- YbPSe$_3$ (No. 148): r2SCAN+rVV10 mass density 5.60 g/cm3, E$_{hull}$ (compound itself excluded from the hull) 30 meV/atom, E$_{coh}$ 3.78 eV/atom
- Cu$_2$MgSiSe$_4$ (No. 31): derived from AMSET without the carriers' screening of phonons (r2SCAN's bands fitted to HSE06's, with spin-orbit coupling), and from the phonons' Boltzmann equation (r2SCAN+rVV10) peak p-type ZT at 900 K with the lattice thermal conductivity scaled from 300 K 0.66
- BaRhPb (Pnma): r2SCAN+rVV10 K$_0$ 61 GPa
- KBO$_2$ (No. 167): DD-RSH-CAM theoretical band-gap energy 9.1 eV
- Nb$_2$CuSi$_2$ (No. 127), spin-orbit: if heavy: r2SCAN line resistivity at 8 nm linewidth and 300 K (square cross-section, r2SCAN with any spin-orbit coupling correction) 69.9 μΩ·cm
- Ba$_2$PrPt (No. 129), (0 0 1)-oriented surface: r2SCAN+rVV10 electron work function 2.6 eV
- MgZn$_2$P$_2$ (No. 164): perturbation theory (r2SCAN) ε$_∞$ (AMSET input) 10.6
- Mg$_5$FeRh$_6$ (No. 123): r2SCAN, from the optical spectrum plasma frequency ω$_p$ of the free electrons 5.75 eV
- MoZn3 (Pm-3m): r2SCAN formation energy -0.1 eV/atom
- V$_3$P (No. 86): r2SCAN, from the optical spectrum plasma frequency ω$_p$ of the free electrons 1.81 eV
- ordered Mg$_{0.8}$Cd$_{0.2}$Se (No. 156), temperature: 900, carriers: electrons, doping: 19: r2SCAN longitudinal elastic stiffness given to AMSET 72 GPa
- Ca$_3$Bi$_2$O (No. 63), (0 2 1)-oriented surface: r2SCAN+rVV10 specific surface energy 0.7 J/m2
- BaZrSi3O9 (P-6c2): Slack's formula on r2SCAN's elastic constants κ$_{lat}$ at 300 K from Slack's equation 3.7 W/(m·K)
- NaAgGa2O4 (I-4): Boltzmann equation in r2SCAN ratio of largest to smallest principal lattice thermal conductivity at 300 K from the phonon Boltzmann equation at the r²SCAN level 1.18, lowest directional κ$_L$ at 300 K (r2SCAN, phonon BTE) 2.96 W/(m·K), mean fractional phonon linewidth ⟨Γ/ω⟩ at T = 300 K from r²SCAN 3.1 %, r2SCAN BTE lattice thermal conductivity at 300 K, averaged over x, y and z 3.31 W/(m·K)
- Zr9TiIn2 (P4/mmm): r2SCAN magnetization M 0.0 Bohr magnetons per atom
- K$_2$Cu(CO$_3$)$_2$ (No. 43): r2SCAN+U K$_0$ 39 GPa
- HgAg₂GeO₄ (Fmm2): r2SCAN mass density 7.50 g/cm3, E$_{hull}$ (compound itself excluded from the hull) 70 meV/atom, electronic DOS g(E$_F$) 0.05 per eV per atom
- NbW$_4$Si$_{10}$ (No. 139): r2SCAN spectral bandwidth of optical hyperbolicity 0.00 eV, CIELAB chroma C*$_{ab}$ 5, L* 74.3, a* (+ red, − green) 0.00, CIE b* -5, minimum principal-axis plasma energy ħω_p,min 2.30 eV
- Zn$_3$In$_2$Te$_6$ (No. 5): r2SCAN+rVV10 rigidity modulus 20 GPa, elastic modulus 50 GPa
- CN (No. 58), (1 3 0)-oriented surface: r2SCAN specific surface energy 0.9 J/m2
- tolovkite (IrSbS) (No. 198): r2SCAN formation energy -0.6 eV/atom
- Mg$_3$NiO$_4$ (No. 221): Slack's formula on r2SCAN+U's elastic constants κ$_{lat}$ at 300 K from Slack's equation 50.6 W/(m·K)
- Ti2AlSi3 (Amm2): r2SCAN ρ(300 K) 21 μΩ·cm
- In$_3$PTe$_2$Se (No. 31): r2SCAN+rVV10 formation energy -0.4 eV/atom